DFT results

At the r2SCAN+rVV10 level, SrSn2As2 [R-3m] shows an average self-force constant of Sr of 70 N/m, an average self-force constant of Sn of 78 N/m and an average self-force constant of As of 97 N/m. According to r2SCAN meta-GGA, KGaPH [P3m1] has an average self-force constant of K of 37 N/m, an average self-force constant of Ga of 174 N/m, an average self-force constant of P of 153 N/m and an average self-force constant of H of 74 N/m. At the r2SCAN+U level, MgMnSi2O6 [C2/c] shows an average self-force constant of Mg of 168 N/m, an average self-force constant of Mn of 157 N/m, an average self-force constant of Si of 737 N/m and an average self-force constant of O of 325 N/m. At the r2SCAN meta-GGA level, Zn2TiO4 (zinc orthotitanate) [Fd-3m] shows an average self-force constant of Zn of 139 N/m, an average self-force constant of Ti of 498 N/m and an average self-force constant of O of 191 N/m. According to r2SCAN meta-GGA, YF3 (yttrium fluoride) [P63/m] has an average self-force constant of Y of 260 N/m and an average self-force constant of F of 115 N/m. According to r2SCAN meta-GGA, HfCoAs [F-43m] has an average self-force constant of Hf of 235 N/m, an average self-force constant of Co of 196 N/m and an average self-force constant of As of 180 N/m. According to r2SCAN+rVV10, CuSbS3 [R-3] has an average self-force constant of Cu of 102 N/m, an average self-force constant of Sb of 203 N/m and an average self-force constant of S of 135 N/m. According to r2SCAN+rVV10, AgBi2F12 [P-1] has an average self-force constant of Ag of 210 N/m, an average self-force constant of Bi of 613 N/m and an average self-force constant of F of 127 N/m. According to r2SCAN+U, NaVF4 [P21/c] has an average self-force constant of Na of 55 N/m, an average self-force constant of V of 410 N/m and an average self-force constant of F of 128 N/m. According to r2SCAN meta-GGA, MgIn2O4 (magnesium indium oxide) [P4122] has an average self-force constant of Mg of 165 N/m, an average self-force constant of In of 284 N/m and an average self-force constant of O of 196 N/m. At the r2SCAN meta-GGA level, CoNi7 [Fm-3m] shows an average self-force constant of Co of 168 N/m and an average self-force constant of Ni of 167 N/m. According to r2SCAN meta-GGA, Na6CoS4 [P63mc] has an average self-force constant of Na of 39 N/m, an average self-force constant of Co of 129 N/m and an average self-force constant of S of 86 N/m. At the r2SCAN meta-GGA level, β-manganese sulfide shows an average self-force constant of Mn of 112 N/m and an average self-force constant of S of 131 N/m. At the r2SCAN meta-GGA level, Rb2Zr(IO3)6 [R-3] shows an average self-force constant of Rb of 34 N/m, an average self-force constant of Zr of 342 N/m, an average self-force constant of I of 598 N/m and an average self-force constant of O of 213 N/m. According to r2SCAN meta-GGA, calcite-type gallium borate has an average self-force constant of Ga of 261 N/m, an average self-force constant of B of 633 N/m and an average self-force constant of O of 368 N/m. According to r2SCAN+rVV10, C16H10CdN6S2 [P-1] has an average self-force constant of Cd of 98 N/m, an average self-force constant of C of 790 N/m, an average self-force constant of N of 588 N/m, an average self-force constant of H of 231 N/m and an average self-force constant of S of 216 N/m. According to r2SCAN+rVV10, Lu(OH)2Cl [P21/m] has an average self-force constant of Lu of 231 N/m, an average self-force constant of O of 393 N/m, an average self-force constant of H of 275 N/m and an average self-force constant of Cl of 70 N/m. At the r2SCAN meta-GGA level, Ag2CuPS4 [I-4] shows an average self-force constant of Ag of 43 N/m, an average self-force constant of Cu of 63 N/m, an average self-force constant of P of 303 N/m and an average self-force constant of S of 150 N/m. At the r2SCAN meta-GGA level, Cu2FeSnSe4 [I-42m] shows an average self-force constant of Cu of 63 N/m, an average self-force constant of Fe of 114 N/m, an average self-force constant of Sn of 163 N/m and an average self-force constant of Se of 126 N/m. According to r2SCAN meta-GGA, Chevrel-phase lanthanum molybdenum sulfide has an average self-force constant of La of 68 N/m, an average self-force constant of Mo of 327 N/m and an average self-force constant of S of 155 N/m. According to r2SCAN+rVV10, Ba5Sb3F [I4/mcm] has an average self-force constant of Ba of 55 N/m, an average self-force constant of Sb of 57 N/m and an average self-force constant of F of 55 N/m. According to r2SCAN meta-GGA, double perovskite Ba2ScNbO6 has an average self-force constant of Ba of 107 N/m, an average self-force constant of Sc of 232 N/m, an average self-force constant of Nb of 432 N/m and an average self-force constant of O of 162 N/m. At the r2SCAN+rVV10 level, 1T-TiS2 [P-3m1] shows an average self-force constant of Ti of 141 N/m and an average self-force constant of S of 134 N/m. At the r2SCAN meta-GGA level, CaZn3O4 [Cm] shows an average self-force constant of Ca of 212 N/m, an average self-force constant of Zn of 156 N/m and an average self-force constant of O of 181 N/m.